1. MnNi5 in Cmmm, No. 65: PBEsol lowest q = 0 optical phonon frequency ν_opt (minus sign if imaginary) 192.4 cm⁻¹
2. BaAu3Ga in I4mm: PBEsol lowest q = 0 optical phonon frequency ν_opt (minus sign if imaginary) 15.27 cm⁻¹
3. hexagonal Y2O3 in P-3m1, No. 164, +3.6% [0001]/[11-20] shear strain: PBEsol lowest q = 0 optical phonon frequency ν_opt (minus sign if imaginary) 138.8 cm⁻¹, mean electronic dielectric constant ε_∞ 4.503, n_∞ (orientational average) 2.122 [observed: unstrained Y2O3 (Ia-3): electronic permittivity 3.7 (from n squared), refractive index 1.92 (mean index)]
4. ZnSe in Fm-3m, +2% biaxial strain in the (001) plane: LDA lowest q = 0 optical phonon frequency ν_opt (minus sign if imaginary) 22.05 cm⁻¹
5. ZrIn2Ga in I4/mmm, at 1 GPa: r²SCAN lowest q = 0 optical phonon frequency ν_opt (minus sign if imaginary) 88.59 cm⁻¹
6. In4PBiSb2 in R3m, No. 160: PET-OMAD-S (machine-learned potential) lowest q = 0 optical phonon frequency ν_opt (minus sign if imaginary) 24.97 cm⁻¹
7. PtZr2S3Se3 in P3m1, No. 156: r2SCAN+rVV10 lowest q = 0 optical phonon frequency ν_opt (minus sign if imaginary) 23.12 cm⁻¹
8. Cu2IrZn in P4/mmm, No. 123: r²SCAN lowest q = 0 optical phonon frequency ν_opt (minus sign if imaginary) 138.1 cm⁻¹
9. CsRb3Se2 in P-4m2: PBEsol lowest q = 0 optical phonon frequency ν_opt (minus sign if imaginary) 43.73 cm⁻¹, mean electronic dielectric constant ε_∞ 3.485, n_∞ (orientational average) 1.867
10. MgGa2SiN4 in I-42m, No. 121, 9 GPa: r2SCAN+D3(BJ) lowest q = 0 optical phonon frequency ν_opt (minus sign if imaginary) 219.2 cm⁻¹, mean electronic dielectric constant ε_∞ 4.661, n_∞ (orientational average) 2.159, n_e − n_o 0.017
11. ordered AgInSe0.5S1.5 in C2, No. 5, +1.5% (001) biaxial strain: HSE12 lowest q = 0 optical phonon frequency ν_opt (minus sign if imaginary) 38.25 cm⁻¹
12. Hf2Ti2O in P4/mmm, No. 123, +1% axial strain in the [110] direction: HSE06 lowest q = 0 optical phonon frequency ν_opt (minus sign if imaginary) 119.7 cm⁻¹
13. Na2LiSe3 in Cm: r²SCAN lowest q = 0 optical phonon frequency ν_opt (minus sign if imaginary) 40.70 cm⁻¹, mean electronic dielectric constant ε_∞ 4.982, n_∞ (orientational average) 2.232
14. YScIn2N4 in C2/m, No. 12: PBEsol lowest q = 0 optical phonon frequency ν_opt (minus sign if imaginary) 118.5 cm⁻¹, mean electronic dielectric constant ε_∞ 9.064, n_∞ (orientational average) 3.011
15. NbRuSi in P-6m2, No. 187, using the NbRuGe cell parameters: PET-OMAD-S (machine-learned potential) lowest q = 0 optical phonon frequency ν_opt (minus sign if imaginary) 82.78 cm⁻¹
16. K2Mg2Si2O7 in P-31m, No. 162, 4.5 GPa: SevenNet-0+D3(BJ) (machine-learned potential) lowest q = 0 optical phonon frequency ν_opt (minus sign if imaginary) 150.2 cm⁻¹
17. Na4H2O2BrCl in Pm: HSE06 lowest q = 0 optical phonon frequency ν_opt (minus sign if imaginary) 64.96 cm⁻¹
18. NbRuCu2 in P4/mmm: PBEsol lowest q = 0 optical phonon frequency ν_opt (minus sign if imaginary) 157.0 cm⁻¹, ρ_ph(300 K) in the ab plane 18.89 micro-ohm cm, c-axis electron-phonon resistivity at 300 K 41.09 micro-ohm cm, electron-phonon mass enhancement parameter λ 0.470, 300 K electron mean free path 4.436 nm
19. α-Al4SiC4, -1.5% (0001) biaxial strain: PET-OMAD-S (machine-learned potential) lowest q = 0 optical phonon frequency ν_opt (minus sign if imaginary) 78.96 cm⁻¹
20. ordered PbCaI0.5Br3.5 in Cm, No. 8: HSE06+D3(BJ) lowest q = 0 optical phonon frequency ν_opt (minus sign if imaginary) 20.67 cm⁻¹
21. Hf2ZrGa3 in Cmmm, No. 65, (001) in-plane biaxial strain of +2.25%, no out-of-plane cell relaxation: HSE06 lowest q = 0 optical phonon frequency ν_opt (minus sign if imaginary) 105.9 cm⁻¹
22. BaZn2GeAs in I4mm, No. 107: HSE06 lowest q = 0 optical phonon frequency ν_opt (minus sign if imaginary) -55.86 cm⁻¹
23. Ag2CdGeSe3Te in Cm: PET-OMat-S (machine-learned potential) lowest q = 0 optical phonon frequency ν_opt (minus sign if imaginary) 27.38 cm⁻¹
24. Nb2BAs in P63/mmc: HISS lowest q = 0 optical phonon frequency ν_opt (minus sign if imaginary) 134.9 cm⁻¹